ordered PtS0.75Se1.25 (P3m1, #156), +3% (0001) biaxial strain, out-of-plane dimension fixed
functional: DFT (LDA)
DOS within ~0.4 eV of EF: 0.226 states/eV per atom

O4 V1 Y1 (I41/amd, #141), +1.5% [001] uniaxial strain
functional: hybrid DFT (HSE06)
theoretical min. direct gap: 4.390 eV
expt.: unstrained O4 V1 Y1 (I41/amd): band gap 3.7 eV (host lattice of activated phosphor)

In2 O5 Pb2 (P4/mmm, #123)
functional: DFT (r2SCAN)
remark: doubtful: two programs disagree under PBEsol
directionally averaged hole effective mass (harmonic mean): 0.993 m_e

cuprite (Cu2O)
functional: hybrid DFT (HSE06)
remark: doubtful: it includes the strain energy of another functional's geometry
formation energy: -0.49 eV per atom
expt.: formation enthalpy -168.6 kJ/mol, or -0.5825 eV/atom (cubic)

Ir1 Sc4 Zn3 (P4/mmm, #123)
functional: DFT (r2SCAN)
DOS within ~0.2 eV of EF: 0.621 states/eV per atom

Al3 As2 Ga1 P1 Sb1 (Cm, #8)
functional: DFT-PBEsol
volume per atom: 23.6 Å³/atom

Pb2Si (P3m1)
functional: hybrid DFT (HSE06)
remark: doubtful: it includes the strain energy of another functional's geometry
formation energy: 0.42 eV per atom

Hf2SnSSe5 (P3m1), +0.8% uniaxial strain along [11-20]
functional: vdW-DF2
ΔE vs. the undeformed cell: 0.484 meV per atom
axial stress under uniaxial loading (tensile positive): 0.715 GPa